* Zr8O2N (P-3m1, trigonal): r2SCAN meta-GGA density of states at the Fermi energy 0.80 per eV per atom
* HfFeCoB2 (I-4m2, tetragonal): r2SCAN meta-GGA magnitude of the B quadrupole coupling constant 0.194 MHz, B NQR frequency ν_NQR (highest line) 0.107 MHz